Te-site Cl (site 1 of 3) in MgCd<sub>5</sub>Te<sub>6</sub> in P-4m2, #115 (1 in 12) was studied in optPBE-vdW (remark: doubtful), where its net spin magnetization integrated over the cell equals 0.240 μ_B and its largest local magnetic moment (spin contribution) equals 0.014 μ_B.

Within optPBE-vdW, Pb<sub>2</sub>Ti<sub>3</sub>O<sub>8</sub> in C2/m, #12 is found to have an effective mass of electrons of 1.37 mₑ.

Se-site Sb in MgCd<sub>3</sub>S<sub>2</sub>Se<sub>2</sub> in Amm2, #38 (1 in 8) was studied in r2SCAN (remark: doubtful), where its net spin magnetization integrated over the cell equals 0.333 μ_B and its largest local magnetic moment (spin contribution) equals 0.098 μ_B.

Pb<sub>4</sub>SnS<sub>4</sub>Te in R3m, #160 was studied in PBEsol (remark: doubtful: the gap is so narrow that the bands may be crossed or inverted), where its theoretical lowest direct band-gap energy E<sub>dir</sub> equals 0.136 eV.

S-site As in Cu<sub>2</sub>CdGeS<sub>2</sub>Te<sub>2</sub> in Fmm2, #42 (1 in 8) was studied in HSE06, where its substitution energy E<sub>sub</sub> equals 1.47 eV.

Within HSE06+D3, C<sub>2</sub>N<sub>2</sub>H<sub>5</sub>Cl in Cmc2<sub>1</sub>, #36 (remark: doubtful) is found to have a harmonic mean of the directional hole effective masses of 6.631 mₑ.

Within PBEsol, the SrCuBiS<sub>3</sub>(010) surface in P2<sub>1</sub>/m, #11 (7.9 Å film) is found to have an ionization energy of 4.63 eV.

Within r2SCAN, the (110) surface of VW8 in I4/mmm (6.6 Å film) is found to have a N(E) within ~0.2 eV of E<sub>F</sub> of 0.847 states/eV per atom.

Within HSE06+D3(BJ), the V_Te (q = 0) defect (site 1 of 3) in Sb2SSeTe in P1 (30-atom cell) is found to have a theoretical largest energy gap near the Fermi level of 0.643 eV and a theoretical E<sub>gap</sub> (HOMO-LUMO) of 0.643 eV.

Within MS-B86bl, C-site S in Ta<sub>2</sub>GaC MAX phase in P6<sub>3</sub>/mmc, #194 (1 in 8) is found to have a N(E) within ~0.4 eV of E<sub>F</sub> of 0.398 states/eV per atom.

the Sr<sub>2</sub>MnTeO<sub>6</sub>(100) surface in I4/m, #87 (11.2 Å film) was studied in HISS (remark: not the ground state), where its ionization energy equals 6.73 eV.

Within r2SCAN, a neutral Ga monovacancy (5-fold site) in Y<sub>2</sub>AuCu<sub>4</sub>Ga<sub>3</sub> in P-4m2, #115 (30-atom cell) is found to have an average outward breathing displacement of the defect's nearest neighbours of -0.564 Å and a greatest distance moved by any host atom of 1.729 Å.

Te-site Sb in ordered MgSe<sub>0.5</sub>Te<sub>0.5</sub> in P4/mmm, #123 (1 in 8) was studied in TASK, where its theoretical largest energy gap near the Fermi level equals 2.243 eV and its theoretical E<sub>gap</sub> (HOMO-LUMO) equals 0.000 eV.

Within HSE06, F-site O (next to 1 Hf and 1 Li) in Li<sub>2</sub>CaHfF<sub>8</sub> in I-4, #82 (1 in 32) is found to have an a-axis length of 5.125 Å, a c-axis length of 10.54 Å, a mean dopant–neighbour distance over the 2 closest atoms of 2.027 Å and a ΔV<sub>atom</sub>/V<sub>atom</sub> of 0.349 %.

A slab model of the (110) surface of MgMnRhPt (about 9 Å thick, with Zn for the outermost Mg) was studied in HISS, where its N(E) within ~0.2 eV of E<sub>F</sub> equals 0.213 states/eV per atom, its spin polarisation of the electronic states near the Fermi level equals -36.91 % and its largest local magnetic moment (spin contribution) equals 4.482 μ_B.

Be substituting for Fe (site 1 of 2) in Fe3O4 in Amm2 (1 in 18) was studied in r2SCAN+rVV10, where its N(E) within ~0.4 eV of E<sub>F</sub> equals 0.221 states/eV per atom, its spin polarisation of the electronic states near the Fermi level equals 0.98 %, its net spin magnetization integrated over the cell equals 4.021 μ_B and its largest local magnetic moment (spin contribution) equals 3.920 μ_B.